Calculated properties

tetragonal ordered ScHf₀.₅Zr₀.₅IrCo (P4̄m2, tetragonal) was studied in DFT (r2SCAN) (remark: doubtful: it includes the strain energy of another functional's geometry), where its energy of mixing from ScHfIrCo and ScZrIrCo in the F-43m structure equals 100.3 meV/atom.